Relaxed structures from a DFT study of the As vacancy at the Ga core of the perfect 60° dislocation in GaAs (F-43m)

They can include metastable forms and reference structures, such as a clean host or a free molecule. Learned potentials proposed many of the starting structures, and made any amorphous part.

The defect in the dipole's cell (As287Ga288, net moment 1 μB), relaxed in r2SCAN:
575
Lattice="18.9511 -19.7375 -0.8986 22.6495 19.7375 0.508 0 0 16.0337" pbc="T T T"
As 24.86 -0.397 -0.201
Ga 27.092 0.53 -0.192
As 23.041 -3.688 0.018
Ga 18.337 -2.889 0.003
Ga 25.345 -2.821 0.022
Ga 23.195 -6.149 0.145
As 16.099 -3.77 0.089
As 20.644 -16.86 0.211
Ga 23.027 -16.022 0.209
As 23.191 -13.553 0.238
As 25.611 -10.26 0.233
Ga 20.934 -9.443 0.224
As 20.888 -6.982 0.166
As 27.964 -6.891 0.207
Ga 16.257 -6.215 0.225
As 30.346 -3.397 0.175
Ga 16.115 -16.035 0.27
As 16.271 -13.583 0.325
Ga 25.556 -12.756 0.255
Ga 18.58 -12.739 0.266
As 18.627 -10.283 0.268
Ga 27.955 -9.42 0.276
Ga 30.299 -5.968 0.279
Ga 14.035 -9.525 0.384
As 13.999 -7.094 0.39
Ga 11.647 -3.033 0.417
As 11.14 -0.657 0.387
As 11.744 -10.364 0.508
Ga 32.856 -2.784 0.488
Ga 9.473 -6.386 0.622
As 7.162 -7.07 0.728
As 9.473 -4.001 0.746
As 40.426 -0.439 0.665
As 33.463 -0.344 0.681
Ga 35.918 0.447 0.689
As 36.44 2.869 0.836
Ga 5.173 -2.866 0.878
Ga 31.917 3.714 0.861
Ga 1.201 0.441 1.05
Ga 34.358 6.948 0.951
As 5.71 -0.447 1.075
Ga 8.136 0.324 1.07
As 8.822 2.74 1.141
As 32.042 6.163 1.051
Ga 29.811 10.258 1.167
Ga 29.717 2.563 1.308
Ga 11.357 3.448 1.27
As 11.313 6.004 1.255
Ga 13.65 6.923 1.332
Ga 27.579 7.025 1.26
As 13.656 9.448 1.279
As 27.528 9.455 1.263
Ga 25.335 13.578 1.344
As 18.403 6.148 1.416
As 25.308 6.194 1.369
Ga 20.709 6.978 1.415
As 20.668 9.44 1.384
Ga 16.002 10.267 1.354
Ga 22.972 10.278 1.36
As 23.028 12.735 1.385
As 16.066 12.756 1.355
Ga 18.426 13.551 1.401
As 25.505 16.032 1.422
As 16.251 2.829 1.47
As 23.222 2.865 1.521
Ga 18.555 3.681 1.503
Ga 25.461 3.754 1.455
As 18.623 16.016 1.459
Ga 20.998 16.86 1.468
As 14.448 -0.552 1.551
As 28.652 0.133 1.734
Ga 16.677 0.379 1.674
As 21.374 -0.435 1.761
Ga 23.632 0.427 1.752
As 19.529 -3.715 2.027
Ga 21.806 -2.874 1.989
As 26.701 -3.496 2.059
Ga 14.933 -2.94 2.074
Ga 29.062 -2.49 2.082
Ga 19.539 -16.017 2.222
Ga 22.049 -12.716 2.241
As 22.112 -10.244 2.229
Ga 24.447 -9.408 2.226
As 17.422 -7.018 2.228
As 24.435 -6.914 2.162
Ga 19.702 -6.169 2.159
Ga 26.773 -6.027 2.184
As 17.196 -16.883 2.257
As 19.715 -13.556 2.262
Ga 15.167 -12.735 2.339
As 29.119 -10.308 2.296
Ga 17.478 -9.463 2.274
As 31.478 -6.875 2.308
As 15.19 -10.304 2.373
Ga 12.865 -6.285 2.41
As 12.751 -3.87 2.399
Ga 10.623 -9.554 2.533
Ga 33.858 -6.129 2.454
As 34.015 -3.642 2.503
As 10.61 -7.152 2.595
Ga 36.45 -2.872 2.568
As 36.963 -0.438 2.686
Ga 39.355 0.421 2.677
Ga 6.076 -6.221 2.755
Ga 8.463 -3.106 2.792
Ga 32.987 0.768 2.761
Ga 35.415 3.797 2.843
As 6.161 -3.788 2.856
As 33.058 3.138 2.947
As 35.514 6.208 2.939
As 2.273 -0.42 3.046
As 9.05 -0.737 3.095
Ga 4.652 0.433 3.078
As 5.205 2.862 3.108
Ga 7.654 3.621 3.14
Ga 30.956 7.048 3.068
As 30.958 9.46 3.137
Ga 28.749 3.769 3.165
As 7.76 6.116 3.164
As 28.703 6.208 3.241
Ga 10.139 6.895 3.237
As 12.666 2.7 3.313
Ga 12.488 10.326 3.262
Ga 26.399 10.285 3.279
As 26.429 12.725 3.329
Ga 13.147 0.227 3.433
Ga 14.987 3.632 3.43
As 14.876 6.12 3.361
As 21.878 6.16 3.425
Ga 17.205 6.961 3.406
Ga 24.157 7.007 3.377
As 17.179 9.44 3.367
As 24.111 9.455 3.357
Ga 19.509 10.258 3.387
As 19.573 12.725 3.402
Ga 21.902 13.56 3.398
Ga 24.436 16.883 3.441
As 19.767 2.856 3.531
As 26.526 2.966 3.516
Ga 22.042 3.704 3.506
As 22.099 16.019 3.461
Ga 27.133 0.585 3.635
As 17.904 -0.448 3.727
Ga 20.165 0.41 3.721
As 24.905 -0.392 3.766
As 23.043 -3.685 4.018
Ga 18.341 -2.882 4.009
Ga 25.349 -2.822 4.017
Ga 23.196 -6.148 4.147
As 16.105 -3.759 4.096
As 20.645 -16.861 4.216
Ga 23.028 -16.023 4.215
As 23.192 -13.553 4.244
As 25.613 -10.259 4.239
Ga 20.933 -9.442 4.229
As 20.888 -6.981 4.169
As 27.967 -6.888 4.212
Ga 16.268 -6.199 4.232
As 30.345 -3.386 4.185
Ga 16.103 -16.033 4.263
As 16.266 -13.582 4.329
Ga 25.557 -12.756 4.26
Ga 18.576 -12.738 4.27
As 18.625 -10.282 4.272
Ga 27.957 -9.418 4.276
Ga 30.303 -5.962 4.273
Ga 14.062 -9.489 4.395
As 14.012 -7.067 4.398
Ga 11.647 -3.032 4.423
As 11.14 -0.656 4.396
As 11.778 -10.3 4.519
Ga 32.851 -2.78 4.499
Ga 9.474 -6.387 4.627
As 7.164 -7.074 4.729
As 40.428 -0.441 4.669
Ga 35.927 0.447 4.711
As 9.473 -4.002 4.752
As 33.475 -0.355 4.79
As 36.422 2.871 4.828
Ga 5.174 -2.865 4.885
Ga 34.426 7.032 4.974
As 5.712 -0.447 5.082
Ga 8.14 0.325 5.077
Ga 1.202 0.439 5.056
As 8.823 2.741 5.149
Ga 32.071 3.961 5.065
As 32.115 6.347 5.064
As 29.849 3.107 5.223
Ga 27.561 7.044 5.243
Ga 29.812 10.252 5.163
Ga 11.358 3.449 5.279
As 11.314 6.004 5.262
Ga 13.65 6.923 5.34
As 13.656 9.448 5.287
As 27.522 9.47 5.267
Ga 25.336 13.579 5.349
As 18.403 6.149 5.425
As 25.297 6.203 5.39
Ga 20.708 6.979 5.424
As 20.669 9.441 5.393
Ga 16.003 10.267 5.362
Ga 22.973 10.279 5.367
As 23.029 12.736 5.393
As 16.065 12.756 5.364
Ga 18.426 13.55 5.408
As 25.507 16.032 5.429
As 16.251 2.832 5.478
As 23.176 2.863 5.547
Ga 18.554 3.683 5.51
Ga 25.393 3.764 5.491
As 18.623 16.015 5.465
Ga 20.999 16.859 5.474
As 14.448 -0.548 5.559
Ga 16.678 0.382 5.682
Ga 23.657 0.433 5.727
As 21.393 -0.434 5.756
As 28.265 -0.344 5.772
As 19.532 -3.713 6.033
Ga 21.809 -2.874 5.992
As 26.617 -3.641 6.068
Ga 14.936 -2.934 6.083
Ga 28.958 -2.737 6.132
Ga 30.238 0.919 6.142
Ga 19.531 -16.021 6.223
Ga 22.039 -12.73 6.248
As 22.095 -10.264 6.236
Ga 24.426 -9.443 6.233
As 17.427 -7.013 6.235
As 24.395 -6.967 6.169
Ga 19.707 -6.167 6.166
Ga 26.721 -6.118 6.196
As 17.188 -16.883 6.253
As 19.707 -13.563 6.267
As 29.117 -10.307 6.301
Ga 17.486 -9.459 6.283
As 31.475 -6.873 6.312
Ga 15.179 -12.73 6.353
As 15.201 -10.297 6.382
Ga 12.872 -6.272 6.421
As 12.753 -3.859 6.408
Ga 10.636 -9.529 6.548
Ga 33.855 -6.128 6.464
As 34.015 -3.644 6.511
As 10.615 -7.131 6.606
Ga 36.449 -2.875 6.574
As 36.975 -0.444 6.696
Ga 39.358 0.42 6.68
Ga 6.079 -6.222 6.76
Ga 8.465 -3.105 6.799
Ga 32.539 0.738 6.839
As 6.163 -3.788 6.863
Ga 35.46 3.791 6.872
As 33.174 3.08 6.992
As 35.537 6.21 6.951
As 9.051 -0.735 7.104
As 2.273 -0.421 7.054
Ga 4.653 0.431 7.084
As 5.204 2.862 7.115
Ga 7.653 3.62 7.147
Ga 30.984 7.108 7.099
Ga 28.735 3.917 7.219
As 7.759 6.116 7.171
Ga 10.138 6.896 7.243
As 30.962 9.509 7.154
As 12.668 2.702 7.322
As 28.703 6.319 7.255
Ga 12.486 10.328 7.267
Ga 26.395 10.296 7.287
As 26.429 12.732 7.337
Ga 13.15 0.229 7.442
Ga 14.989 3.634 7.44
As 14.876 6.121 7.37
As 21.875 6.161 7.438
Ga 17.205 6.962 7.416
Ga 24.151 7.018 7.392
As 17.18 9.439 7.376
As 24.108 9.463 7.37
Ga 19.51 10.259 7.397
As 19.574 12.725 7.41
Ga 21.903 13.561 7.407
Ga 24.437 16.881 7.45
As 19.751 2.854 7.548
As 26.578 2.919 7.473
Ga 22.018 3.704 7.531
As 22.099 16.019 7.469
As 17.91 -0.448 7.73
Ga 20.173 0.409 7.721
Ga 27.041 0.501 7.736
As 24.823 -0.429 7.796
As 23.023 -3.705 8.03
Ga 18.343 -2.882 8.016
Ga 25.328 -2.863 8.029
As 16.106 -3.756 8.104
As 20.64 -16.862 8.221
Ga 23.023 -16.026 8.221
As 25.607 -10.271 8.248
Ga 20.93 -9.45 8.239
As 20.878 -6.99 8.18
As 27.959 -6.914 8.223
Ga 16.272 -6.197 8.24
Ga 23.185 -6.167 8.158
As 30.338 -3.429 8.206
Ga 16.127 -16.037 8.279
As 16.276 -13.584 8.34
As 23.187 -13.558 8.252
Ga 25.552 -12.763 8.269
Ga 18.58 -12.741 8.281
As 18.625 -10.286 8.282
Ga 27.953 -9.434 8.289
Ga 30.301 -5.986 8.29
Ga 14.07 -9.484 8.402
As 14.016 -7.063 8.407
Ga 11.649 -3.026 8.434
As 11.14 -0.651 8.405
As 11.786 -10.294 8.528
Ga 32.873 -2.751 8.509
Ga 9.476 -6.377 8.639
As 7.164 -7.058 8.744
As 40.429 -0.439 8.677
Ga 35.919 0.439 8.711
As 9.475 -3.994 8.763
As 33.519 -0.335 8.754
As 36.469 2.86 8.845
Ga 5.174 -2.868 8.894
Ga 32.129 3.967 9.021
Ga 34.44 7.038 8.978
As 5.709 -0.448 9.092
Ga 8.135 0.323 9.086
Ga 1.201 0.438 9.062
As 32.128 6.354 9.077
As 8.82 2.74 9.158
As 29.897 3.107 9.176
Ga 29.813 10.272 9.184
Ga 11.356 3.449 9.286
As 11.312 6.004 9.27
Ga 13.648 6.924 9.348
Ga 27.55 7.085 9.272
As 13.654 9.448 9.294
As 27.518 9.5 9.284
As 18.402 6.149 9.437
As 25.305 6.19 9.388
Ga 20.708 6.98 9.436
As 20.669 9.443 9.404
Ga 16.001 10.266 9.37
Ga 22.973 10.284 9.381
As 23.028 12.739 9.405
As 16.066 12.753 9.372
Ga 18.426 13.551 9.416
Ga 25.338 13.575 9.364
As 25.507 16.03 9.44
As 16.25 2.832 9.492
As 23.201 2.861 9.545
Ga 18.551 3.683 9.528
Ga 25.433 3.743 9.467
As 18.623 16.016 9.473
Ga 20.998 16.861 9.482
As 14.453 -0.547 9.567
Ga 16.684 0.382 9.69
As 21.366 -0.442 9.774
As 28.269 -0.35 9.805
Ga 23.62 0.422 9.76
As 19.525 -3.718 10.044
Ga 21.801 -2.881 10.005
As 26.607 -3.651 10.081
Ga 14.938 -2.933 10.092
Ga 28.949 -2.758 10.136
Ga 30.265 0.905 10.102
Ga 19.54 -16.023 10.237
As 22.093 -10.267 10.247
Ga 24.424 -9.449 10.243
As 17.424 -7.016 10.245
As 24.391 -6.974 10.18
Ga 19.702 -6.171 10.177
Ga 26.717 -6.13 10.203
As 17.205 -16.886 10.269
As 19.708 -13.565 10.279
Ga 22.039 -12.733 10.258
As 29.116 -10.315 10.313
Ga 17.485 -9.461 10.292
As 31.475 -6.885 10.326
Ga 15.181 -12.732 10.36
As 15.201 -10.299 10.391
Ga 12.874 -6.271 10.43
As 12.755 -3.859 10.418
Ga 33.855 -6.132 10.47
As 34.02 -3.65 10.515
Ga 10.639 -9.528 10.556
As 10.617 -7.13 10.616
Ga 36.453 -2.871 10.583
As 36.982 -0.442 10.698
Ga 39.359 0.418 10.692
Ga 6.077 -6.22 10.777
Ga 8.464 -3.104 10.811
Ga 32.574 0.716 10.791
As 6.161 -3.787 10.875
Ga 35.471 3.784 10.867
As 33.188 3.069 10.969
As 35.541 6.205 10.956
As 9.05 -0.735 11.114
As 2.269 -0.419 11.064
Ga 4.649 0.431 11.094
As 5.2 2.861 11.124
Ga 30.994 7.107 11.109
Ga 7.65 3.618 11.156
Ga 28.747 3.915 11.173
As 7.757 6.112 11.18
As 30.965 9.508 11.165
As 12.664 2.701 11.331
As 28.713 6.315 11.252
Ga 10.137 6.891 11.254
Ga 12.486 10.321 11.278
Ga 26.398 10.289 11.317
Ga 13.149 0.228 11.449
As 14.874 6.122 11.379
As 21.882 6.158 11.446
Ga 17.203 6.962 11.425
Ga 24.159 7.009 11.396
As 17.178 9.441 11.385
As 24.111 9.456 11.377
Ga 19.507 10.261 11.406
As 19.572 12.728 11.419
As 26.429 12.728 11.356
Ga 21.901 13.564 11.417
As 26.594 2.919 11.472
Ga 14.984 3.633 11.45
Ga 22.048 3.702 11.54
As 22.097 16.023 11.479
Ga 24.436 16.883 11.459
As 19.772 2.856 11.558
As 17.907 -0.447 11.746
Ga 20.169 0.409 11.743
As 24.824 -0.428 11.808
Ga 27.045 0.502 11.766
As 23.02 -3.705 12.041
Ga 18.343 -2.882 12.029
Ga 25.325 -2.862 12.043
As 16.107 -3.758 12.115
As 20.642 -16.862 12.237
Ga 23.024 -16.026 12.234
Ga 20.928 -9.451 12.249
As 20.877 -6.991 12.19
As 27.959 -6.913 12.233
Ga 23.184 -6.167 12.168
As 30.338 -3.43 12.208
Ga 16.128 -16.039 12.286
As 23.188 -13.558 12.262
Ga 25.553 -12.763 12.279
Ga 18.577 -12.742 12.291
As 18.623 -10.287 12.293
As 25.607 -10.271 12.258
Ga 27.953 -9.433 12.298
Ga 16.271 -6.199 12.25
Ga 30.299 -5.985 12.298
As 16.271 -13.586 12.352
Ga 14.067 -9.488 12.41
As 14.015 -7.066 12.416
Ga 11.647 -3.029 12.443
As 11.14 -0.653 12.414
As 11.784 -10.301 12.536
Ga 32.874 -2.756 12.507
Ga 9.475 -6.384 12.649
As 40.425 -0.438 12.692
As 33.519 -0.346 12.739
Ga 35.918 0.433 12.708
As 7.164 -7.069 12.756
As 9.473 -3.999 12.773
As 36.47 2.854 12.848
Ga 5.173 -2.865 12.904
Ga 32.14 3.949 12.988
Ga 34.434 7.031 12.978
As 5.71 -0.446 13.101
Ga 8.138 0.324 13.096
Ga 1.199 0.439 13.076
As 29.908 3.098 13.12
As 32.127 6.339 13.086
As 8.819 2.741 13.167
Ga 29.815 10.258 13.198
Ga 11.355 3.449 13.297
As 11.311 6.004 13.281
Ga 27.576 7.029 13.302
As 13.654 9.448 13.306
As 27.53 9.46 13.304
As 18.402 6.148 13.443
As 25.311 6.192 13.398
Ga 13.648 6.924 13.359
Ga 20.709 6.979 13.443
As 20.667 9.441 13.41
Ga 16.001 10.267 13.38
Ga 22.972 10.28 13.387
As 23.028 12.737 13.411
As 16.065 12.755 13.381
Ga 18.425 13.552 13.426
Ga 25.335 13.58 13.374
As 25.505 16.033 13.449
As 16.251 2.83 13.497
Ga 18.554 3.681 13.531
Ga 25.475 3.757 13.485
As 18.623 16.018 13.484
Ga 20.997 16.862 13.494
As 14.447 -0.552 13.576
As 23.234 2.865 13.561
Ga 16.677 0.38 13.701
As 21.383 -0.433 13.789
As 28.251 -0.336 13.832
Ga 23.645 0.428 13.783
Ga 21.807 -2.874 14.02
As 19.53 -3.715 14.055
As 26.612 -3.639 14.091
Ga 14.935 -2.939 14.101
Ga 28.951 -2.735 14.13
Ga 30.24 0.925 14.12
Ga 19.535 -16.022 14.25
As 24.394 -6.967 14.189
Ga 19.704 -6.169 14.188
Ga 26.719 -6.117 14.209
As 17.193 -16.883 14.286
As 19.709 -13.564 14.288
Ga 22.04 -12.73 14.267
As 22.096 -10.264 14.256
As 29.117 -10.307 14.325
Ga 17.482 -9.463 14.304
Ga 24.426 -9.443 14.251
As 17.425 -7.017 14.255
As 31.476 -6.872 14.338
Ga 15.172 -12.735 14.37
As 15.195 -10.304 14.4
Ga 12.868 -6.281 14.439
As 12.752 -3.866 14.426
Ga 33.857 -6.127 14.479
As 34.019 -3.642 14.523
Ga 10.631 -9.543 14.564
As 10.613 -7.143 14.625
Ga 36.451 -2.873 14.595
As 36.966 -0.44 14.71
Ga 39.353 0.421 14.706
Ga 32.555 0.722 14.741
Ga 6.076 -6.222 14.783
Ga 8.463 -3.106 14.819
As 6.16 -3.788 14.882
As 33.196 3.045 14.941
Ga 35.476 3.786 14.865
As 35.527 6.199 14.965
As 9.05 -0.737 15.122
As 2.272 -0.419 15.074
Ga 4.652 0.433 15.103
As 5.204 2.863 15.135
Ga 30.984 7.079 15.125
Ga 7.652 3.621 15.167
Ga 28.911 3.78 15.249
As 7.759 6.116 15.191
As 30.963 9.483 15.178
As 12.666 2.7 15.339
As 28.736 6.211 15.283
Ga 10.138 6.896 15.265
Ga 12.486 10.328 15.29
Ga 26.399 10.285 15.316
As 14.875 6.12 15.386
Ga 17.204 6.961 15.432
Ga 24.157 7.007 15.405
As 17.178 9.44 15.393
As 24.11 9.455 15.383
Ga 19.507 10.26 15.413
As 19.572 12.726 15.427
As 26.429 12.725 15.359
Ga 21.902 13.561 15.425
Ga 13.148 0.226 15.459
As 26.645 2.936 15.496
Ga 14.986 3.632 15.457
Ga 22.043 3.7 15.54
As 21.88 6.157 15.45
As 22.098 16.02 15.487
Ga 24.435 16.884 15.468
As 19.768 2.854 15.559
Ga 20.165 0.406 15.749
As 17.903 -0.453 15.752
